Within AM05, tetragonal AlRu₃Ti₂ (P4/mmm, #123) (+3.6% (001) biaxial strain, out-of-plane dimension fixed) is found to have an E_strain of 54.12 meV/atom and a ⟨σ∥⟩ (tension positive) of 16.60 GPa.
Within HSE06, rhombohedral TiHf₂N₂ (R3̄m, #166) (+1.12% [0001]/[11̄00] shear strain) is found to have an E_strain of 0.713 meV/atom and a τ of 1.557 GPa.